Simulation summary

According to HSE06 hybrid DFT, a Ga atom (bonded to 3 N at 1.87 to 1.89 Å; 0.0 Å from the defect's centre; 1.2 Å into the GaN from the interface at the Ga face (0001) of GaN) at a Ga dangling bond (backed by three N) (charge +1; 1.2 Å into the GaN from the interface at the Ga face (0001) of GaN) in a stack of GaN(0001) with an overlayer of Al2SiO5 (remark: one small model of the interface) has a ground-state IAO charge of Ga of 0.95 e.
At the HSE06 hybrid DFT level, a Ga atom (bonded to 5 O at 1.88 to 2.05 Å; 2.4 Å from the defect's centre; 2.6 Å into the amorphous InGaZnO4 from the interface) at an O vacancy (charge +2; 0.9 Å into the amorphous InGaZnO4 from the interface) in a stack of all-amorphous HfO2-on-InGaZnO4 stack (remark: one small model of the interface; includes a wider rearrangement of the stack) shows a ground-state IAO charge of Ga of 0.98 e.